{"compound": "acid dissociation [Ce(C2H4NO2)(H2O)7]²⁺ ⇌ [Ce(C2H4NO2)(OH)(H2O)5]⁺ + H2O + H⁺ in water", "system": "ligand, in any protonation state: glycinate", "method": "ωB97M-V/SMD//B3LYP-D4 with 12 explicit outer waters", "remark": "this method missed its lab check; the method's mean absolute error on like measurements is 1.6 log units", "pKa at 25 °C": 13.4, "standard Gibbs energy of reaction at 25 °C [kJ/mol]": 76.6}